{"compound": "MnCdSe2", "space_group": "R-3m", "system": "on the lattice of MnHgSe2", "method": "HSE06", "D(E) averaged from about 0.2 eV below to about 0.2 eV above EF [states/eV per atom]": 0.304, "spin polarization near EF [%]": 58.98, "largest on-site spin moment [μB]": 3.926}
{"compound": "trigonal ordered ZrS0.5Se0.5Te", "space_group": "P3m1", "system": "-0.8% axial strain in the [11-20] direction", "method": "optB88-vdW", "volume [Å3/atom]": 27.8}
{"compound": "rhombohedral Sn3Si4C3", "space_group": "R3m", "system": "+3% biaxial (0001) strain at constant perpendicular cell length", "method": "HISS", "⟨σ∥⟩ (tension positive) [GPa]": 6.735}
{"compound": "orthorhombic InAg2", "space_group": "Cmcm", "system": "+1.5% isotropic strain within the (001) plane", "method": "r2SCAN", "remark": "doubtful: the k-mesh, or the interpolation on it, may be too coarse", "lowest optical-branch frequency at the BZ center (negative for an imaginary mode) [cm^-1]": 62.97}